Formula & Case & Functional & Remark & Energy of mixing from InGaSeTe and InGaSTe as such sheets [meV/atom] \\
\hline
ordered In$_{0.5}$Ga$_{0.5}$Se$_{0.25}$S$_{0.25}$Te$_{0.5}$ & atomically thin sheet & rSCAN & doubtful: it includes the strain energy of another functional's geometry & -0.688 \\
ordered In$_{0.5}$Ga$_{0.5}$Se$_{0.375}$S$_{0.125}$Te$_{0.5}$ & atomically thin sheet & PET-MAD-S 1.6 (machine-learned potential) & doubtful: the cell and its end members may not have kept one structure & -0.193 \\
In4Ga4SeS3Te4 & sheet & DFT-PBE & doubtful: the cell and its end members may not have kept one structure & -0.482 \\